compound, symmetry, functional, result
lithium aluminum selenide, Aem2, DFT-HSE06, E_form -1.2 eV per atom
W5Se2, I4/mmm, optPBE-vdW, density of states within about 0.2 eV of the Fermi energy 0.553 states/eV per atom